Calculations on an O atom (bonded to C, and to Si of the surface) of intact adsorbed acetylacetone (enol) on 4H-SiC (11-20), clean (coverage = 0.93/nm2) with PBEsol ΔSCF on r²SCAN+rVV10 geometries (remark: not checked against measurements; at best metastable, as a reacted form is lower) yield an O 1s XPS chemical shift from O bound to C in gas-phase acetylacetone (Hacac) of -0.69 eV. With r²SCAN+rVV10, we obtain for polar orthorhombic ZrO2 (space group 29) with cation-site La at 12.5% and compensating O vacancies on 3.12% of the O sublattice (polar-phase (001) in-plane lattice, ε∥ = -2%, this phase in its lowest-energy epitaxial orientation, single quasirandom Zr28La4O62 supercell) (remark: not checked against measurements; the best-oriented polar phase is strongly distorted) a total energy referenced to the monoclinic film of -43.5 meV per formula unit. Calculations on an N vacancy close to the Si3N4/GaN interface for the two polar orientations of GaN (distance from interface 1 1.4 Å, within GaN, (0001) Ga-face in contact with Si3N4) with TASK (remark: one site in one model; one charge is only metastable; the same calculation in HSE06 missed its lab check) yield an E(+3/+1) − EV, with EV of GaN of -0.08 eV and an E(+2/+1) − EV, with EV of GaN of -0.20 eV. Calculations on an O atom (bonded to 1 Ga and 2 Zn; 2.81 Å from the defect) at interstitial H (charge -1; as H on metal; nearest metals Zn at 1.6 Å, Zn at 1.8 Å, Ga at 2.5 Å, Zn at 3.1 Å and Zn at 3.3 Å) in amorphous In-Ga-Zn-O (In:Ga:Zn = 1:3:6) with r2SCAN (remark: not checked against measurements; a learned potential made the glass; usually not the lowest form at this charge; without the cell's charged background, about 0.2 eV higher per unit of positive charge; with the core hole its sign may differ) yield an initial-state O 1s binding energy relative to the average for oxygen in the defect-free film of -0.39 eV and an O 1s binding energy shift without final-state effects, relative to the same atom in the absence of the defect of 0.16 eV. With ωB97M-V//ωB97X-D3(BJ), we obtain for the pre-reaction complex of the gas-phase silylation IrCl3 + SiHCl3 → Ir(SiCl3)Cl2 + HCl (S = 1) (remark: not checked against measurements; strong spin-orbit coupling is left out) a H(298 K) − ΣH(free reactants, 298 K) of -81.5 kJ/mol. With r2SCAN, we obtain for Pca2₁ Hf0.5Zr0.5O2 with La on 12.5% and Mo on 6.25% of the cation sites (stress-free, Hf13Zr13La4Mo2O64 SQS supercell, one configuration) an average low-frequency dielectric constant at constant strain of 29.5, a κ along the long axis a (static, fixed strain) of 22.2, a strain-clamped static dielectric constant εbb of 34.1 and a static dielectric tensor component ε33 at fixed strain, with 3 along the polar axis c of 32.1. With PBEsol, we obtain for the band of the Hf-O stretch of OH bonded to Hf (mixed with the symmetric Al-O stretch of OH bonded to two Al and Hf; one mode per cell) at the reacting site after the step O-HfCl3* + H2O → O-HfCl2(OH)* + HCl (earlier: HfCl4 binds at O-H and loses Cl as HCl) on hydroxylated α-Al2O3(0001), with 15.3 bridging OH per nm² (1.4 nm² cell) (remark: not checked against measurements; the product may have lower forms; less sure, as it couples to atoms that were held) an IR intensity per cell with the field normal to the surface of 41 km/mol. With r2SCAN, we obtain for an O atom (bonded to 4 In; to 3 In without the defect; 2.60 Å from the defect) at an O vacancy holding two H (charge 0; as two H on metals; the missing O was bonded to 4 In; nearest metals In at 1.9 Å, In at 2.1 Å, In at 2.4 Å, In at 2.6 Å and In at 3.4 Å) in amorphous indium-zinc oxide (2:1 In:Zn) (remark: not checked against measurements; a learned potential made the glass; with the core hole its sign may differ) an initial-state O 1s binding energy relative to the average for oxygen in the defect-free film of 0.10 eV and an O 1s binding energy shift without final-state effects, relative to the same atom in the absence of the defect of -0.33 eV. Calculations on the reaction Ni(dmap)2* → Ni(CH3N(CH3)CHCH(CH3)O)(dmap)* + H* on Ni/Si-terminated NiSi(111) precovered with 3.9 I per nm² (1.54 nm² cell, dmap: 1-dimethylamino-2-propoxide) with harmonic transition-state theory on r²SCAN+rVV10//rev-vdW-DF2 (remark: the same calculation in rev-vdW-DF2 missed its lab check on clean surfaces' barriers; the barrier may be far too high, as the path may not begin at the reactant's lowest pose; the layer rearranges into a higher form than its reference, and a lower one may exist; may be too fast, as any rise to the separated fragments isn't counted) yield a log10 of the forward rate coefficient in s⁻¹ at 200 °C of -12.7, a log10 of the forward rate coefficient in s⁻¹ at 300 °C of -8.3 and a log10 of the forward rate coefficient in s⁻¹ at 400 °C of -5.3. With collision-limit rate theory on r²SCAN-D4//ωB97X-D3(BJ), we obtain for the gas-phase protolysis HfF4 + CH3SH → Hf(CH3S)F3 + HF (remark: the same calculation in ωB97M-V missed its lab check on rates; no saddle was found, and the real rate may be far lower) a log10 of an upper limit on the rate constant (cm³ molecule⁻¹ s⁻¹) at 100 °C in the high-pressure limit of -23.0, a log10 of an upper limit on the rate constant (cm³ molecule⁻¹ s⁻¹) at 200 °C in the high-pressure limit of -20.2, a log10 of an upper limit on the rate constant (cm³ molecule⁻¹ s⁻¹) at 300 °C in the high-pressure limit of -18.3 and a log10 of an upper limit on the rate constant (cm³ molecule⁻¹ s⁻¹) at 400 °C in the high-pressure limit of -17.0. With binary-encounter-Bethe (BEB) theory on Hartree-Fock orbitals with an ωB97M-V threshold, we obtain for gaseous TiCl2(NEtMe) (name: dichloro(ethylmethylamido)titanium) (remark: not checked against measurements; its ionization threshold is unsure) an electron-impact total ionization cross section (TICS) at 8 eV of 0.00727 Å² and an electron-impact total ionization cross section (TICS) at 10 eV of 0.161 Å². Calculations on gaseous SiClI (name: chloroiodosilylene) with binary-encounter-Bethe (BEB) theory on G0W0 levels//ωB97X-D3(BJ) (remark: not checked against measurements) yield an electron-impact total ionization cross section (TICS) at 70 eV of 12.4 Å², an electron-impact total ionization cross section (TICS) at 100 eV of 11.4 Å², an electron-impact total ionization cross section (TICS) at 200 eV of 8.29 Å², an electron-impact total ionization cross section (TICS) at 500 eV of 4.55 Å² and an electron-impact total ionization cross section (TICS) at 1000 eV of 2.68 Å². With HSE06, we obtain for a C_B-Si_B pair in cubic BN (lowest-energy configuration for each charge state) (remark: not checked against measurements) a lowest eigenvalue of the elastic dipole tensor in charge state 0 (positive for lattice expansion) of 7.4 eV, a second-largest principal component of the elastic dipole tensor for charge state 0 (positive if the defect expands the lattice) of 16.3 eV and a largest principal value of the elastic dipole tensor in charge state 0 (positive for lattice expansion) of 37.3 eV. With r2SCAN, we obtain for an In atom (neighbours O at 2.05, 2.08, 2.16, 2.26 and 2.35 Å; nearest metal In at 3.18 Å; 2.38 Å from the defect) at an O vacancy (charge +2; the missing O was bonded to 2 In and 1 Ga; nearest metals In at 2.3 Å, In at 2.4 Å, Ga at 3.3 Å, In at 3.4 Å and In at 3.6 Å) in amorphous indium-gallium oxide (1:1 In:Ga) (remark: such values missed their lab check, which had only other elements; a learned potential made the glass; the sign means little, as η is near 1) a nuclear quadrupole interaction constant C_Q(¹¹⁵In) of -248 MHz and an asymmetry parameter of the nuclear quadrupole interaction of 0.90. With BEEF-vdW on rescaled rev-vdW-DF2 geometries, we obtain for interstitial S in the Pt(111) subsurface (S areal density 2.1 nm⁻², energetically preferred site between 2.15 and 4.3 Å deep) (remark: the same calculation in rev-vdW-DF2 missed its lab check on pure metals; in this small cell a structure with slid planes lies lower) a S incorporation energy referenced to gaseous H2S minus H2 (negative means exothermic) of 2.14 eV and an energy with respect to surface-adsorbed S of 3.93 eV. Calculations on N on O's site next to a vacancy of Zn in InGaZnO4 in P2/m (with its cations ordered, on the O site with 3 In + 1 Zn neighbours at a mean 2.12 Å, and after taking an electron on the O site with 2 Ga + 2 Zn neighbours at a mean 1.99 Å, net spin 0 μB at charge +3 and 1 μB at charge +2) with r2SCAN (remark: it has rearranged away from the named sites; the same atoms are lower as another defect; this method missed its lab check) yield a (3+/2+) triple donor level above the valence band of 0.66 eV and a (3+/2+) triple donor level below the conduction band of 1.13 eV. With PBEsol ΔSCF on r²SCAN+rVV10 geometries, we obtain for a C atom (bonded to 3 H and Pt, and to Hf of the surface) of intact adsorbed Pt(MeCp)Me3 on bare monoclinic HfO2(-111) (coverage 0.76 per nm²) (remark: its lab check passed, but had no case like this) a C 1s core-level binding energy (CLBE, from the surface's pre-adsorption vacuum level, aligned to one measured peak) of 289.48 eV. With DD-PBE0 on HSE06 geometries, we obtain for F on O's site next to W on Hf's site in HfZrO4 in Pc (polar orthorhombic phase, Hf and Zr in alternate (001) planes, charge -1, spin 1, on the O site with 2 Hf and 1 Zr at a mean 2.11 Å, about C1 symmetry, nucleus: W with 5 O at 2.05 to 2.25 Å, 1 F at 2.32 Å and 1 Zr at 2.81 Å, part of the defect and with the most spin) (remark: transition-metal guests' couplings missed their lab check; much of the isotropic part may be the PAW potential's error; the PAW potential made test molecules' isotropic parts too large; the orbital term is left out, and may be large; the isotropic part lacks core polarization) a ¹⁸³W Fermi contact coupling a_iso of -165 MHz. With r²SCAN+rVV10, we obtain for one CH4 molecule in amorphous TiSi2O6 network (at one cell's bottleneck, in a ring of 3 Ti, 4 Si and 7 O atoms, centred 2.17 Å from the nearest atom of the undisturbed glass, closest contact H to O 2.09 Å, at the transition state) (remark: a learned potential made the glass) a harmonic vibrational frequency of the guest's highest mode with the glass atoms frozen of 3320 cm⁻¹, a 2nd largest harmonic wavenumber of the guest species with the host immobilized of 3250 cm⁻¹, a rigid-host harmonic frequency ω of guest mode 3 (in descending order of frequency) of 3200 cm⁻¹, a harmonic vibrational frequency of the guest's 4th highest mode with the glass atoms frozen of 3090 cm⁻¹, a harmonic vibrational frequency of the guest's 5th highest mode with the glass atoms frozen of 1580 cm⁻¹ and a harmonic vibrational frequency of the guest's 6th highest mode with the glass atoms frozen of 1570 cm⁻¹. With PBE0-D3(BJ)//ωB97X-D3(BJ), we obtain for the gas-phase dissociation Se(NH2)(NEt2) → Se(NEt2) + NH2 (remark: not checked against measurements) a dissociation energy at 0 K of 2.12 eV. Calculations on a surface Cu atom (bonded to H and 9 Cu, and to B of the adsorbate; 0.1 Å above the adsorbate-free surface's top heavy atom) beside the adsorbed product of the step B2H6 → H* + B2H5* (B2H6 dissociates at its B-H bond) on uncovered (111) face of copper (coverage = 1.14/nm2) with RPBE ΔSCF on r²SCAN+rVV10 geometries (remark: its lab check passed, but had no case like this; the product may have lower forms) yield a Cu 2p3/2 core-level binding energy (CLBE, Fermi-level reference, aligned to one measured peak) of 932.88 eV and an EB(Cu 2p3/2) − EB(substrate Cu 2p3/2) of 0.07 eV. With optB88-vdW//rev-vdW-DF2, we obtain for F transfer to the surface (WOF4* → WOF3* + F*) on the Si-terminated (112) slab of tetragonal WSi2 with a preadsorbed O layer of 12.1 atoms nm⁻² (in-plane cell area 1.24 nm²) (remark: the same calculation in rev-vdW-DF2 missed its lab check on clean surfaces' barriers; the barrier may be too high, as the path starts above the reactants' lowest state; the surface itself rearranges; the layer rearranges into a higher form than its reference, and a lower one may exist; may include a further rebuilding of the surface; DFT didn't follow the whole path; an earlier saddle may be higher) an Ea,app (from the gas-phase reactant) of 0.26 eV. Calculations on diffusion of the interstitial Cu along the (0001) twin boundary in WC-type TaN with RPBE (remark: not checked against measurements) yield a migration energy along [11-20] of 3.70 eV and a migration energy along [-1100] of 3.70 eV. Calculations on Sc on Al's site in Al2SbAs in P-4m2 (an ordered alloy) with r²SCAN+rVV10 yield a closest scandium–arsenic distance, charge state 0 of 2.63 Å and a magnitude of the Sc displacement from its lattice site for defect charge 0 of 0.17 Å.